Calculations on CaMg15In4 (P4/mmm) with DFT-r2SCAN yield a formation enthalpy of -0.09 eV atom⁻¹.
Calculations on Ti6MoIn5 (C2/m) with DFT-r2SCAN yield a formation enthalpy of -0.21 eV atom⁻¹.
Calculations on YPdSb (P6_3mc) with DFT-r2SCAN yield a formation enthalpy of -1.19 eV atom⁻¹.
With r2SCAN+U, we obtain for Mn3Sn3Te2O16 (Cm) a formation enthalpy of -1.61 eV atom⁻¹.
Calculations on AgPt2F11 (I4/mcm) with DFT-r2SCAN yield a formation enthalpy of -1.35 eV atom⁻¹.
With DFT-r2SCAN, we obtain for V2MnCoIr2Al2 (P-4m2) a formation enthalpy of -0.62 eV atom⁻¹.
Calculations on CsCl-type GdAg with DFT-r2SCAN yield a formation enthalpy of -0.27 eV atom⁻¹.
With r2SCAN+U+rVV10, we obtain for Na3Li3MnI8 (R-3m) a formation enthalpy of -1.29 eV atom⁻¹.
Calculations on Cs2LiPdF6 (C2/m) with DFT-r2SCAN yield a formation enthalpy of -2.49 eV atom⁻¹.
Calculations on SrCaCoN2 (C2/m) with DFT-r2SCAN yield a formation enthalpy of -0.71 eV atom⁻¹.
Calculations on Fe2Ni (P-3m1) with DFT-r2SCAN yield a formation enthalpy of 0.02 eV atom⁻¹.
With DFT-r2SCAN, we obtain for Ti3CrIr12 (P4/mmm) a formation enthalpy of -0.64 eV atom⁻¹.
Calculations on La2CuPdO6 (R-3) with DFT-r2SCAN yield a formation enthalpy of -2.23 eV atom⁻¹.
Calculations on Mg2Rh5B2As (P4/mbm) with DFT-r2SCAN yield a formation enthalpy of -0.62 eV atom⁻¹.
With DFT-r2SCAN, we obtain for Sc5In4Ga (P4/mmm) a formation enthalpy of -0.57 eV atom⁻¹.
Calculations on Ba2CrNpO6 (Fm-3m) with r2SCAN+U yield a formation enthalpy of -3.10 eV atom⁻¹.
Calculations on Pt7Ag4 (Cm) with DFT-r2SCAN yield a formation enthalpy of -0.01 eV atom⁻¹.
With DFT-r2SCAN, we obtain for Y3CuZn (Cmcm) a formation enthalpy of -0.22 eV atom⁻¹.
With DFT-r2SCAN, we obtain for Zr6RuGe2 (P-62m) a formation enthalpy of -0.61 eV atom⁻¹.
Calculations on SrCrReO6 (P312) with r2SCAN+U yield a formation enthalpy of -2.40 eV atom⁻¹.
Calculations on C13H21BrMgO (P-1) with r2SCAN+rVV10 yield a formation enthalpy of -0.22 eV atom⁻¹.
Calculations on Ti6NbIr5 (Cmmm) with DFT-r2SCAN yield a formation enthalpy of -0.85 eV atom⁻¹.
With r2SCAN+U, we obtain for RbMn(NO2)3 (R3) a formation enthalpy of -0.87 eV atom⁻¹.
With DFT-r2SCAN, we obtain for ScMgSn (P6_3/mmc) a formation enthalpy of -0.47 eV atom⁻¹.
Calculations on Ba2AuGaTe5 (Cmc21) with r2SCAN+rVV10 yield a formation enthalpy of -0.98 eV atom⁻¹.
With DFT-r2SCAN, we obtain for Pd2Pt5Cu (I4/mmm) a formation enthalpy of -0.10 eV atom⁻¹.
Calculations on K8Li3Cr4O16 (P1) with r2SCAN+U yield a formation enthalpy of -2.04 eV atom⁻¹.